Computed values

* a free-standing (010) film of 6 cation layers cut from monoclinic (P21/c) HfO2, with 1 × (O replaced by 2 F) on each face per 26 Å² cell: one-shot HSE06 on r2SCAN+rVV10 orbitals and geometries (remark: this method missed its lab check; the k-mesh can miss a band edge) ionization energy from the bulk VBM averaged over both surfaces 9.05 eV
* free-standing (100) slab of tetragonal (P42/nmc) ZrO<sub>2</sub> with 8 cation layers, clean (1×2) slab, indexed to a 3.6 Å × 3.6 Å × 5.2 Å cell: r2SCAN+rVV10 (remark: not checked against measurements; it may have no barrier to the lower form; only metastable; the k-mesh can miss a band edge) ionisation energy on the higher-vacuum-level side 6.17 eV, ionisation energy on the lower-vacuum-level side 5.76 eV, electron affinity of the surface with the higher vacuum level 2.67 eV, electron affinity of the surface with the lower vacuum level 2.25 eV, theoretical energy gap (counting any surface states) 3.51 eV